crystal	space group	method	states at the Fermi level per eV per atom of its element (Sr 4d)	states at the Fermi level per eV per atom of its element (Pt 5d)	states at the Fermi level per eV per atom of its element (P 3p)
SrPt₂P	P6₂22	DFT-r2SCAN	0.24	0.34	0.44